According to r²SCAN molecular dynamics, the recoil ejection of O from the surface of bare MgO(100) slab (initial kinetic energy 13.41 eV on the highest O atom (O-Mg bonds to the surface: 5), velocity 50° from the outward normal at a random open azimuth, 1.41 nm² cell, 0 K, one trajectory) has an instantaneous restoring force experienced by O at time 6.56 fs of 0.47 eV/Å, an instantaneous restoring force experienced by O at time 13.24 fs of 0.38 eV/Å, an instantaneous restoring force experienced by O at time 19.88 fs of 1.71 eV/Å, an instantaneous restoring force experienced by O at time 26.22 fs of 1.97 eV/Å, an instantaneous restoring force experienced by O at time 34.51 fs of 1.74 eV/Å and an instantaneous restoring force experienced by O at time 43.84 fs of 1.24 eV/Å.
According to r²SCAN molecular dynamics, the recoil ejection of O from the surface of chlorinated rutile TiO2(110), with 2.6 terminal Cl and 2.6 bridging Cl per nm² (8.582 eV O recoil perpendicular to and away from the surface, site 1.26 Å below the outermost atom, 2 O–Ti surface bonds, cell area 1.15 nm², 0 K, one run) has an instantaneous restoring force experienced by O at time 5.53 fs of 6.42 eV/Å, an instantaneous restoring force experienced by O at time 12.59 fs of 3.34 eV/Å, an instantaneous restoring force experienced by O at time 22.21 fs of 2.43 eV/Å, an instantaneous restoring force experienced by O at time 33.07 fs of 1.37 eV/Å and an instantaneous restoring force experienced by O at time 50.27 fs of 0.47 eV/Å.
According to r²SCAN molecular dynamics, the recoil ejection of O from the surface of bare α-Al₂O₃(1-102) (13.66 eV O recoil perpendicular to and away from the surface, site 0.92 Å below the outermost atom, 4 O–Al surface bonds, cell area 1.22 nm², 0 K, one run) has an instantaneous restoring force experienced by O at time 42.47 fs of 1.77 eV/Å, an instantaneous restoring force experienced by O at time 54.51 fs of 1.20 eV/Å, an instantaneous restoring force experienced by O at time 67 fs of 0.76 eV/Å, an instantaneous restoring force experienced by O at time 84.7 fs of 0.43 eV/Å and an instantaneous restoring force experienced by O at time 105.7 fs of 0.22 eV/Å.